Simulation summary

[PET-MAD-S 1.6 (machine-learned potential)] PdNiSi (palladium nickel silicide) (space group Cm), arsenic atom occupying a silicon lattice site (next to 4 Ni and 5 Pd), 1 in 9: substitution energy = 1.03 eV
[SevenNet-l3i5 (machine-learned potential)] LaNi₂P₂ (lanthanum nickel phosphide) (space group I4/mmm), (100)-oriented surface, 7.9 Å film: surface formation energy = 0.89 J m-2
[DFT-LDA] 2H-SnS2 (space group P-3m1): calculated VBM–CBM gap = 1.02 eV [measured: band gap 2.2 eV (298 K, direct)]
[DFT (r2SCAN)] face-centered cubic Ti, (001)-oriented surface, 16.2 Å film: DOS near E_F (about ±0.2 eV) = 1.796 states/eV per atom